DFT results

pair of bare Cu(111) and, as its reference, amorphous HfO2 with 6.7 OH/nm², initial uptake of HfCl4 after the inhibitor trimethoxy(propyl)silane (100 Pa; a full layer wherever it stays), precursor supplied at 10 Pa
functional: transition-state theory on optB88-vdW//r2SCAN+rVV10 (no better than guessing on published processes)
remark: r2SCAN+rVV10 missed its lab check on sticking probabilities; first steps on ideal surfaces, not a film's selectivity; one patch of a glass that a learned potential made; the limits are for a further step that takes 1 s or no time; this approach missed its lab check on selectivity
lower limit of log10 r_uptake(Cu(111)) − log10 r_uptake(HfO2) at 150 °C: -7.9
maximum log10 ratio of uptake rates, Cu(111) over HfO2, at 150 °C (upper bound): 2.8